Compound & System & Functional & Remark & Result \\
\hline
bare rutile SnO2(110) & ordered monolayer of the amine C8H19N (R-NH2 → RNH2*, R = octyl) & r²SCAN+rVV10 on rev-vdW-DF2 geometries & not checked against measurements; sensitive to the slab's thickness; a small difference, which magnifies errors; at one density or more, not every molecule is bonded to the surface & reaction energy ΔE$_{r}$ per molecule inserted into the monolayer (from 3.11 to 4.66 molecules/nm², negative if downhill) -0.8 eV \\
bare (001)-oriented monoclinic ZrO$_{2}$ surface & ordered monolayer of the sulfonic acid C6H6O3S (R-SO3H → RSO3* + H*, R = phenyl, H* on a surface anion) & rev-vdW-DF2 & not checked against measurements; the surface may rebuild to a lower form; a small difference, which magnifies errors; at one density or more, includes a rearrangement of the surface & reaction energy ΔE$_{r}$ per molecule inserted into the monolayer (from 2.48 to 3.73 molecules/nm², negative if downhill) -2.4 eV \\